Simulation summary

## Sb2Te3 (space group Pnma), nanosheet, N = 2 layers
PBE+D3(BJ) results
cleavage energy: 0.54 J/m2

## HfSnO4 (space group Pmn2_1), indium substitutional on tin (In_Sn), sublattice concentration 1/4
DFT (PBE) results
cell parameter a: 3.242 Å
cell parameter along the b axis: 9.768 Å
c: 4.872 Å
doped-site bond distance d_avg, averaged over the 6 nearest neighbours: 2.174 Å
atomic volume change ΔΩ/Ω0: 1.552 %

## AuNiPdSn (11-20) surface (space group P3m1), t_film = 6.0 Å
DFT (PBEsol) results
remark: doubtful
density of states within about 0.2 eV of the Fermi energy: 0.751 states/eV per atom

## TaNbC2 (11-20) surface (space group P-6m2), t_film = 3.7 Å
DFT (PBEsol) results
workfunction: 4.14 eV

## Cd3ZnSe4 (space group P3m1)
DFT (PBEsol) results
cell parameter a: 4.216 Å
c: 13.90 Å

## SrTaNb2C6 (space group Cm)
DFT (PBE) results
ρ: 6.880 g/cm^3
⟨dNN⟩: 1.731 Å
cell parameter a: 6.917 Å
cell parameter along the b axis: 11.53 Å
c: 3.356 Å
lattice angle β of the conventional cell: 108.3 °

## YAlO3 (space group Imma), neutral aluminum on the yttrium site (Al_Y), 40-atom supercell
HSE06+D3(BJ)-ATM results
computed widest band gap in the vicinity of the Fermi level: 5.995 eV
computed electronic gap between occupied and empty levels: 5.995 eV

## BiSbSeTe2 (space group C2/m), sheet, 3 layers
PBE0@PBE results
computed E_gap: 0.92 eV

## CdHgZn2Cl8, nanosheet
DFT (PBE) results
VBM depth below vacuum: 7.57 eV

## Au5CuSn6 (10-10) surface (space group P-3m1), t_film = 3.7 Å
DFT (r2SCAN) results
density of states within about 0.2 eV of the Fermi energy: 0.571 states/eV per atom

## AuInSe2, neutral gold vacancy (V_Au) in a sheet, 36-atom supercell
DFT (PBEsol) results
remark: doubtful
workfunction: 4.62 eV

## HfSc3N4 (space group Pm-3m)
DFT (r2SCAN) results
bulk modulus B: 234 GPa

## BP, sheet
MS2 results
E_vac − E_CBM: 3.98 eV

## SrCaPb2O6 (space group I-42m)
vdW-DF-cx results
atomic volume: 14.8 Å³ per atom

## TiMo6 (110) surface (space group C2/m), t_film = 8.6 Å
DFT (LDA) results
density of states within about 0.2 eV of the Fermi energy: 0.905 states/eV per atom

## SrAgCuSi (space group R3m)
PET-MAD-S 1.6 (machine-learned potential) results
remark: without LO-TO splitting
highest Γ-point phonon frequency: 267 cm^-1